At the r2SCAN + SOC level, half-Heusler ZrNiSn (F-43m) (remark: The undoped crystal's own electrons and holes change the coefficient by 10 μV/K or more up to 10¹⁸ per cm³ at 600 K and up to 10²⁰ at 900 K, and the second set's often at heavier doping and lower temperature too. Those values, of which some even have their sign reversed, hang on the gap, and on giving electrons and holes the same relaxation time. HSE06 gives these bands a gap of 0.58 eV) shows a undoped carriers of each sign (300 K) of 6.3e+14 per cm³, a undoped carriers of each sign (600 K) of 6.5e+17 per cm³ and a undoped carriers of each sign (900 K) of 8.7e+18 per cm³.
According to r2SCAN+rVV10, the cesium samarium cadmium selenide CsSmCdSe3 (Cmcm) (calculated at 300 K) has a frequency below which heat is carried (50%) of 38 cm-1 and a frequency below which heat is carried (90%) of 120 cm-1.
At the r2SCAN level, bridgmanite (MgSiO3) (Pnma) (at 300 K) shows a cubic forces at classical thermal displacements percent of harmonic of 10, a four phonon percent of heat carrying phonons scattering of 8 and a tunnelling percent of conductivity of 5.
According to r2SCAN + SOC, free carriers (electrons) in PbSb2O6-type CaSb2O6 has a Seebeck coefficient at 300 K (doping 1e+18 per cm³) of -382 μV/K, a Seebeck coefficient at 300 K (doping 1e+19 per cm³) of -194 μV/K and a Seebeck coefficient at 300 K (doping 1e+20 per cm³) of -59 μV/K.